First-principles data

| crystal | system | functional | remark | result |
|---|---|---|---|---|
| amorphous In-Zn-O with In:Zn = 1:2 | O atom (neighbours Zn at 2.04 Å (which has 4 O), Zn at 2.08 Å (4 O), In at 2.19 Å (4 O), In at 2.20 Å (6 O); 2.49 Å from the defect) at an O vacancy (charge +2; the missing O was bonded to 4 In; nearest metals In at 2.4 Å, In at 2.4 Å, In at 2.5 Å, In at 2.7 Å and Zn at 3.0 Å), 1 eV smearing, energy calibration from the experimental ZnO peak position | LAK with a full core hole on r2SCAN geometries | such values missed their lab check; a learned potential made the glass; the structure isn't a minimum in HSE06 | onset of the O K-edge absorption (where the cross-section reaches 0.25 Mb) 531.46 eV; centroid of the O K-edge absorption (over 528 to 548 eV) 537.98 eV; peak energy of the O K-edge absorption (1st of 2 peaks) 533.8 eV; peak energy of the O K-edge absorption (2nd of 2 peaks) 538.8 eV |
| amorphous In-Ga-Zn-O (In:Ga:Zn = 1:4:1) | O atom (neighbours Ga at 1.80 Å (which has 4 O), In at 2.03 Å (5 O)), no defects, quench #2, broadening = 1 eV, energy calibrated to expt. ZnO peak | r2SCAN with a full core hole | such values missed their lab check; a learned potential made the glass | onset of the O K-edge absorption (where the cross-section reaches 0.25 Mb) 531.25 eV; centroid of the O K-edge absorption (over 528 to 548 eV) 538.32 eV; peak energy of the O K-edge absorption (1st of 3 peaks) 533.9 eV; peak energy of the O K-edge absorption (2nd of 3 peaks) 536.4 eV; peak energy of the O K-edge absorption (3rd of 3 peaks) 538.6 eV |
| amorphous In-Ga oxide (In:Ga = 1:2) | O atom (neighbours Ga at 1.89 Å (which has 5 O), Ga at 1.91 Å (5 O), In at 2.11 Å (5 O)), defect-free, quenched sample 5, 1 eV broadening, energy scale calibrated to ZnO's measured peak | r2SCAN with half a core hole | such values missed their lab check; a learned potential made the glass | onset of the O K-edge absorption (where the cross-section reaches 0.25 Mb) 531.90 eV; centroid of the O K-edge absorption (over 528 to 548 eV) 539.15 eV; peak energy of the O K-edge absorption (1st of 2 peaks) 534.8 eV; peak energy of the O K-edge absorption (2nd of 2 peaks) 538.9 eV |
| amorphous InGaZnO4 of low density (5.53 g/cm³) | O atom (neighbours Ga at 1.90 Å (which has 4 O), Zn at 1.96 Å (5 O), In at 2.07 Å (4 O); 2.66 Å from the defect) at an O vacancy (charge 0; the missing O was bonded to 4 In; nearest metals In at 2.0 Å, In at 2.1 Å, In at 2.5 Å, In at 2.5 Å and Ga at 3.5 Å), 1 eV broadening, energy scale calibrated to ZnO's measured peak | LAK with a full core hole on r2SCAN geometries | such values missed their lab check; a learned potential made the glass | onset of the O K-edge absorption (where the cross-section reaches 0.25 Mb) 531.38 eV; centroid of the O K-edge absorption (over 528 to 548 eV) 538.30 eV; peak energy of the O K-edge absorption (1st of 3 peaks) 534.6 eV; peak energy of the O K-edge absorption (2nd of 3 peaks) 537.2 eV; peak energy of the O K-edge absorption (3rd of 3 peaks) 546.1 eV |